Calculated properties

Crystal	Space group	System	Theory	Remark	Result
Cl–Si(100)(2×1) with one Si–Cl bond per dimer atom	-	C atom (in CH3Zn; bonded to 3 H and Zn) of reacted ZnMe2 (split into CH3ClZn (with Cl from the slab, with no bond to the surface) and CH3 (on Si)), coverage 0.85 per nm²	r2SCAN+rVV10	other products may be lower	length of the C–H bond 1.09 Å; length of the C–Zn bond 1.90 Å; height relative to the topmost heavy atom of the surface before adsorption 2.6 Å
aluminum (Al)	Fm-3m, #225	atomic nitrogen adsorbed on the (111) surface, unreconstructed, with the B step (close-packed, with a triangular microfacet), on the vicinal (332) surface with terraces 13.1 Å wide, one N per 8.5 Å of step, with N at the step, in an fcc hollow, bonded to 2 Al of the step's edge and 1 Al of the terrace	GGA-PBEsol	-	vertical position with respect to the bulk-terminated step edge (positive upward) 0.76 Å; lateral distance from the unrelaxed step edge (positive towards the lower terrace) -0.79 Å; minimum N-Al distance 1.84 Å
initially bare Rh(111), after adsorbing 1.3 S per nm²	-	0.75 nm² cell	RPBE//r2SCAN+rVV10	r2SCAN+rVV10 missed its lab check on level shifts; r2SCAN+rVV10's magnetism here may be an artefact	vacuum level relative to the Fermi level 5.01 eV; change in work function from the unmodified surface 0.03 eV
wurtzite ZnO	P63mc	Te on O's site, net spin 0 μB at charge +6 and 1 μB at charge +5	HISS	the same atoms are lower as another defect; it has rearranged away from the named sites; one charge is never the lowest (negative U); an unsure charge correction; one vibration describes it poorly; from an extrapolated curve; such values missed their lab check	dimensionless Huang–Rhys coupling constant S for the defect relaxing in charge state +5 from its charge +6 geometry 110
BiSbTe₃	P2/m, #10	W dopant on a Sb site (WSb), an ordered alloy, with the pure elements as reservoirs	rev-vdW-DF2 with HSE06 band edges	an unsure finite-size correction; not checked against measurements	formation energy for EF in the middle of the band gap 2.10 eV; favoured charge state with the Fermi energy at the middle of the band gap 0.00 e
HF* decomposition into F* and H* on the Si-terminated (112) surface of the tetragonal polymorph of WSi₂ precovered with 16.9 F atoms per nm²	-	1.24 nm² cell	RPBE//rev-vdW-DF2	the layer has a lower arrangement that the search missed; the surface itself rearranges; may include a further rebuilding of the surface	ETS relative to the gas-phase reactant 1.44 eV; transition-state destabilisation relative to the clean surface, both energies referenced to the gas (positive = less stable) 1.03 eV
near-interfacial O_i defect in the SiO₂-on-4H-SiC(11-20) structure	-	1.7 Å into the 4H-SiC from interface 2, bonded to 3 Si at charge +2, bonded to 1 C + 1 Si at charge -2	TASK	one site in one model; shallow levels aren't counted; includes a wider rearrangement of the stack; the defect moves or rebonds away from this site	stable charge state at the VBM of 4H-SiC 2 e; stable charge state for EF at the 4H-SiC conduction band minimum -2 e
CH₃CH₂CH₂CH₂/RuAl(110) with mixed Al/Ru termination	-	-	rev-vdW-DF2	-	q_ads (Bader) -0.36 e; ΔΦ_ads at an area of 1.01 nm² per adsorbate -0.76 eV; top harmonic vibrational frequency of the adsorbed species 3015 1/cm
BAs:Ge (F-43m, [Ge] = 1.1×10²¹ cm⁻³, 3.12% of the As sublattice)	-	periodic array of neutral dopants, at the undoped r2SCAN lattice, no spin-orbit coupling	TASK on r2SCAN geometries	the same calculation in HSE06 missed its lab check	hole conductivity effective mass 0.315 m₀; Drude plasma frequency 2.24 eV
disilicon dinitride oxide (Si₂N₂O)	-	knocked-on silicon atom, sinoite structure, axes c < b < a, bonded to 3 N and 1 O, 200-atom cell at 0 K, kicked about 3° off the line of one of its bonds, away from that neighbour, 68° from pointing at a bonded neighbour, 81° from the c axis, on a line that passes 1.6 Å from the N atom 0.7 Å ahead	r2SCAN molecular dynamics	not checked against measurements	stored energy E_stored of the relaxed displacement damage from a primary knock-on atom of 42.8 eV 20.83 eV
Be-for-Ta substitution in amorphous Ir₄₅Ta₅₅	-	mean over sites	r2SCAN meta-GGA	not checked against measurements; a learned potential made the glass; only 2 sites gave a value	substitution energy with bulk Be and bulk Ta as reference states 0.10 eV
rutile TiO2	P42/mnm	Pd on Ti's site, net spin 1 μB at charge +1 and 0 μB at charge 0	DD-r2SCAN	the same atoms are lower as another defect; depends on the cell's size; the host itself traps this carrier about as well	transition level ε(+/0) measured from the VBM 0.41 eV; donor ionization energy (+/0) 3.07 eV
bare, unpassivated (-111) surface of the monoclinic polymorph of HfO₂	-	O atom (bonded to C, and to Hf of the surface; O-C 1.27 Å, O-surface Hf 2.20 Å) of intact adsorbed dicobalt hexacarbonyl tert-butylacetylene, coverage 0.76 per nm²	HSE06 ΔSCF on r2SCAN+rVV10 geometries	its lab check passed, but had no case like this; at best metastable, as a reacted form is lower	O 1s core-level binding energy (CLBE, from the surface's pre-adsorption vacuum level, aligned to one measured peak) 536.45 eV; O 1s core-level shift with respect to the substrate line 0.97 eV
aqueous conversion of [WF2(OH)3(H2O)]⁻ (octahedral, triplet) to [WOF2(OH)]⁻ (square planar, singlet)	-	balanced by liquid water	ωB97M-V/SMD//B3LYP-D4 with no outer waters	not checked against measurements	standard Gibbs free energy change at 25 °C 27.2 kJ/mol
amorphous Al₂O₃ on an amorphous In₃GaZn₂O₈ substrate	-	O vacancy (charge +2; 1.2 Å into the amorphous Al2O3 from the interface; nearest its centre are Al at 2.2 Å, O at 2.2 Å and O at 2.6 Å) in a stack	PBEsol on HSE06 geometries	atoms' shifts narrowly missed their lab check; one small model of the interface; includes a wider rearrangement of the stack	defect-induced initial-state In 3d CLS of a single atom at 3.4 Å from the centre of the defect 0.01 eV; defect-induced initial-state O 1s CLS of a single atom at 3.4 Å from the centre of the defect 0.11 eV; defect-induced initial-state Al 2p CLS of a single atom at 3.5 Å from the centre of the defect 0.40 eV; defect-induced initial-state Ga 2p CLS of a single atom at 3.6 Å from the centre of the defect 0.30 eV; defect-induced initial-state Al 2p CLS of a single atom at 3.7 Å from the centre of the defect -0.09 eV
amorphous mixed oxide of indium, gallium and zinc in the atomic proportions 2:3:1	-	O atom (neighbours Ga at 1.84 Å (which has 5 O), Ga at 1.84 Å (4 O)), defect-free, quenched sample 7, 1 eV broadening, energy scale calibrated to ZnO's measured peak	r2SCAN with half a core hole	such values missed their lab check; a learned potential made the glass	O K-edge absorption onset at a cross section of 0.25 Mb 531.69 eV; normalized first moment of the O K-edge XAS spectrum over 528–548 eV 538.81 eV; photon energy of the 1st of 4 absorption maxima at the oxygen K edge 534.1 eV; position of the 2nd of 4 oxygen K-edge absorption peaks 537.8 eV; energy position of peak 3 of 4 in the O K-edge absorption spectrum 540.0 eV; O K-edge NEXAFS peak position (4th of 4) 545.6 eV
reaction (Cp)* → cyclo[CCHCHCHCH]* + H* on Ir(211) precovered with 5.5 O per nm²	-	1.09 nm² cell	harmonic transition-state theory on RPBE//rev-vdW-DF2	-	200 °C forward rate constant, log10(k/s⁻¹) 4.2; 300 °C forward rate constant, log10(k/s⁻¹) 5.9; 400 °C forward rate constant, log10(k/s⁻¹) 7.1; log10 of the reverse rate coefficient in s⁻¹ per surface site at 300 °C, for unit coverages of the reacting species 7.9
reduced-density amorphous InGaZnO₄ (ρ = 4.75 g cm⁻³)	-	hydroxyl's O at interstitial H (charge +1)	r2SCAN meta-GGA	such values missed their lab check; a learned potential made the glass; some sites aren't minima in HSE06; some sites include a lasting rearrangement of the glass	¹⁷O NMR quadrupolar coupling magnitude abs(C_Q), averaged over 33 sites 5.87 MHz; minimum magnitude of the ¹⁷O quadrupolar coupling constant C_Q over 33 sites 3.62 MHz; unsigned ¹⁷O QCC (C_Q), max. over 33 sites 7.84 MHz; 1σ scatter of absolute ¹⁷O C_Q values over 33 sites 1.08 MHz
oxygen vacancy near the interface between Al₂O₃ and In-terminated InP(001)	-	5.8 Å into the amorphous Al2O3 from interface 1, the upper cation-terminated (001) face of InP against Al2O3, at a site bonded to 3 Al	r2SCAN meta-GGA	one site in one model; one charge is only metastable; a nearby site is lower; a lower state of another sort isn't counted; not converged with the cell's size; a lower structure may be missing; the same calculation in HSE06 missed its lab check	Et − Ev (+2/+1), InP 1.95 eV; Et − Ev (+2/0), InP 1.84 eV
hexagonal boron nitride	-	B-on-N antisite next to a B-on-N antisite (BN–BN), at the measured lattice, charge +1, spin 1/2, about Cs symmetry, nucleus: B with 3 N at 1.40 to 1.43 Å, 3.83 Å from the atom with the most spin	r2SCAN on HSE06 geometries	in a test radical the isotropic part was over 25% off the all-electron value	¹¹B isotropic HFCC -4.78 MHz; A_dip(¹¹B) (A∥ = A_iso + 2A_dip) 0.67 MHz
cobalt disilicide (CoSi₂)	Fm-3m, #225	(111) cleavage through a layer of substitutional Sb on Si sites, fluorite-type structure, 2.05 Sb per nm² or 1 per 4 primitive cells of the plane, neutral cell, cut between atomic planes 1.53 Å apart, with Si outermost on both sides	PBEsol on rescaled r2SCAN geometries	not checked against measurements	change in rigid work of separation per Sb atom relative to the pure crystal -1.57 eV; critical stress σc for rigid cleavage, estimated at the r²SCAN peak-stress opening 25.2 GPa; relative change in peak traction compared with the pure crystal, estimated at the r2SCAN peak opening -13.7 %
a-HfO₂/ML-MoS₂	-	Hf atom (bonded to 6 O at 2.07 to 2.21 Å; 2.1 Å from the defect's centre; 5.3 Å into the amorphous HfO2 from the interface) at an O vacancy (charge 0; 5.1 Å into the amorphous HfO2 from the interface) in a stack	PBEsol ΔSCF on HSE06+D3(BJ) geometries	atoms' shifts narrowly missed their lab check; one small model of the interface; the frozen core made Hf's shifts 21% too large in test molecules	Hf 4f core-level shift relative to the same atom in the defect-free structure -0.59 eV; Hf 4f initial-state shift referenced to the same atom without the defect -0.20 eV; Hf 4f ΔBE, final-state part (with defect minus without, same atom) -0.39 eV
GaAs (F-43m) with Ca on 3.12% of the Ga sites (6.9×10²⁰ cm⁻³)	-	periodic array of neutral dopants, at the undoped r2SCAN lattice, no spin-orbit coupling	HSE06 on r2SCAN geometries	not checked against measurements	Fermi level position below the valence band maximum 0.175 eV; conduction band minimum relative to the Fermi level 1.450 eV
decomposition SiClN(CH₃)₂* → N(CH₃)₂* + SiCl* on MoSi₂(110) (tetragonal, Mo/Si-terminated)	-	-	r2SCAN+rVV10//rev-vdW-DF2	the same calculation in rev-vdW-DF2 missed its lab check	intrinsic activation energy of the surface step, from the adsorbed reactant 0.98 eV
GaN(10-10), with one NH2 on each top Ga and one H on each top N	-	etch step *NH + HBr(g) → Br (held as an anion, near the surface but with no covalent bond to it) + *NH-H (HBr splitting its H-Br bond), 0.99 nm² cell	RPBE//r2SCAN+rVV10	not checked against measurements	energy of the product state with respect to the non-interacting reactants 1.21 eV
amorphous mixed oxide of indium, gallium and zinc in the atomic proportions 1:2:1	-	O atom (neighbours Ga at 1.81 Å (which has 5 O), Zn at 1.93 Å (4 O), In at 2.15 Å (5 O); 2.72 Å from the defect) at an O vacancy holding two H (charge 0; as two H on metals; the missing O was bonded to 2 In, 1 Ga and 1 Zn; nearest metals Zn at 2.1 Å, In at 2.2 Å, Ga at 2.3 Å, In at 2.4 Å and In at 3.3 Å)	r2SCAN meta-GGA	such values missed their lab check; a learned potential made the glass	¹⁷O quadrupole coupling C_Q (eQV_zz/h) -2.34 MHz; quadrupole asymmetry parameter η 0.81
4H-silicon carbide	-	F interstitial next to a Ga dopant on a Si site (Fᵢ–Ga(Si)), 4H polytype, charge 0, Cs symmetry	PBEsol at r2SCAN's lattice	-	F–C bond length at the defect 1.466 Å
titanium trialuminide (TiAl₃)	I4/mmm, #139	bound P–vacancy pair, with the vacancy on the Ti site,	PBEsol on rescaled r2SCAN geometries	not checked against measurements	log₁₀ cv for 50% P trapping at 100 °C (cv in vacancies per host atom) -34.1; log₁₀ cv for 50% P trapping at 400 °C (cv in vacancies per host atom) -19.5; log₁₀ cv for 50% P trapping at 800 °C (cv in vacancies per host atom) -12.7
the reaction Ru(CH2CHCHCH2)(PhEt)(g) + 9 H2(g) → Ru(s) + 7/2 C2H4(g) + 5 CH4(g)	-	PhEt: ethylbenzene	CCSD(T) with measured sublimation enthalpies	-	ΔHr at 298 K -4.11 eV
amorphous ternary oxide containing gallium and zinc in a mole ratio of 1 to 5	-	O atom (bonded to 4 Zn; 3.09 Å from the defect) at interstitial H (charge -1; as a hydroxyl; nearest metals Zn at 2.4 Å, Zn at 2.6 Å, Zn at 2.7 Å, Zn at 2.7 Å and Zn at 2.7 Å)	HSE06 on r2SCAN geometries	such values missed their lab check; a learned potential made the glass; metals trap two of the electrons, and in HSE06 such forms are almost never as stable as charge +1; includes a lasting rearrangement of the glass	¹⁷O quadrupole coupling C_Q (eQV_zz/h) -2.43 MHz
a Ga vacancy near the interface of Al2SiO5 on GaN(0001)	-	6.1 Å into the GaN from interface 1, the Ga face, (0001), of GaN against Al2SiO5, at a site bonded to 4 N	HSE06 hybrid DFT	one site in one model	spin-only total magnetic moment of the supercell, charge state -3 0.00 μB; minimum nitrogen–nitrogen separation across the vacancy in the -3 charge state 3.50 Å
InP(110) slab, initially bare, with O surface coverage of 12.2 atoms per square nanometre	-	1.47 nm² cell	rev-vdW-DF2//r2SCAN+rVV10	a rebuilt layer, which a real surface needn't reach; r2SCAN+rVV10 missed its lab check on level shifts	modification-induced vacuum level shift, measured against the potential deep inside the slab 0.39 eV